First-principles data

hexagonal GaN, complex of a Be-on-Ga substitution and a Mg-on-Ga substitution, charge -1, spin 1/2, about C1 symmetry, nucleus: Ga with 4 N at 1.93 to 1.97 Å, 1.97 Å from the atom with the most spin
functional: r²SCAN on HSE06 geometries
remark: the isotropic part lacks core polarization; in a test radical the isotropic part was over 25% off the all-electron value
isotropic hf interaction constant a of ⁶⁹Ga: -94.1 MHz
dipolar hyperfine coupling T(⁶⁹Ga) (A∥ = A$_{iso}$ + 2T): 1.96 MHz